Calculated properties

orthorhombic ZrAgInAl (space group Pmmm) / PBEsol / density of states N(E) averaged over approximately EF ± 0.2 eV 0.365 states/eV per atom / mean magnitude of the group velocity on the Fermi surface 5.839 10⁵ m/s / polycrystalline shear modulus in the Voigt-Reuss-Hill approximation 57.37 GPa / isotropic Young's modulus in the Voigt–Reuss–Hill (VRH) scheme 146.3 GPa / ħω_p (directional average) 4.501 eV / direction-averaged ρλ 17.03 10⁻¹⁶ Ω m²
rhombohedral CdPbS2 (space group R3m) / MACE-MPA-0 (machine-learned potential) (remark: without LO-TO splitting) / highest-frequency Γ mode without LO–TO splitting 270 cm^-1